Simulation summary

r²SCAN + SOC run on TiFeAl5 (P4/mmm) finished: m_orb(Fe) for M ∥ c = 0.035 Bohr magnetons, Fe orbital moment for magnetization along the a axis = 0.043 Bohr magnetons
r²SCAN + SOC run on Ni2Pt6Ga (P42/mnm) finished: m_orb(Ni) for M ∥ c = 0.005 Bohr magnetons, Ni orbital magnetic moment (spin quantization axis along [110]) = 0.015 Bohr magnetons
r²SCAN + SOC run on Y₆FeGe₂ (P6̄2m) finished: m_orb(Fe) for M ∥ c = 0.047 Bohr magnetons, Fe orbital moment for magnetization along the a axis = 0.053 Bohr magnetons
r²SCAN + SOC run on Zr₂FeIr (P4/mmm) finished: m_orb(Zr) for M ∥ c = -0.011 Bohr magnetons, m_orb(Fe) for M ∥ c = 0.036 Bohr magnetons, m_orb(Ir) for M ∥ c = 0.031 Bohr magnetons, Zr orbital moment for magnetization along the a axis = -0.019 Bohr magnetons, Fe orbital moment for magnetization along the a axis = 0.027 Bohr magnetons, Ir orbital moment for magnetization along the a axis = 0.037 Bohr magnetons